SnO (Pca21), ion: O, by: vacancy, directions: 1 | a search for hops corrected in HSE06 (with a learned potential, which alone relaxed some or all structures) (remark: here with no correction for the supercell's size) | activation energy for oxygen migration by the vacancy mechanism along the most favourable path, calculated with HSE06: 0.53 eV
In2 S1 Sc2 (R$\bar{3}$m) | r2SCAN+rVV10 | G: 27 GPa | modulus of elasticity: 72 GPa
Cu2AlSi4O11(OH) (P1) | r2SCAN+U+rVV10 | ρ$_{calc}$: 3.48 g/cm³ | decomposition energy (negative if stable): 35 meV per atom
rosiaite (lead metaantimonate) | r2SCAN | formation enthalpy: -1.6 eV/atom
Al1 Fe2 Os2 Sb1 Ti2 (P$\bar{4}$m2), (113) surface, no spin | r2SCAN | surface energy γ: 2.7 J/m2
Al2 Ni1 Pd1 (Fm$\bar{3}$m), (110) surface | RPBE | *CO adsorption energy ΔE from RPBE: -0.89 eV
Ge1 Mg1 Si2 Y4 (I4/mcm) | r2SCAN | ρ$_{calc}$: 4.53 g/cm³ | decomposition energy (negative if stable): 23 meV per atom | cohesive energy: 4.71 eV/atom | density of states at the Fermi energy: 0.64 per eV per atom
F13 Nb2 Sc2 (P$\bar{1}$) | r2SCAN (remark: the magnetic order is undecided) | magnetic moment per atom: 0.2 Bohr magnetons per atom